We ran r²SCAN+rVV10 on WBSe3 [P-3m1] (temperature: 300) and found that its lattice thermal conductivity along c at 300 K by the Boltzmann equation in r2SCAN is 0.99 W/(m K).
We ran r²SCAN on the (001) surface of BaMg3GeN4 [Cm] (remark: may be polar) and found that its surface energy is 1.2 J/m2.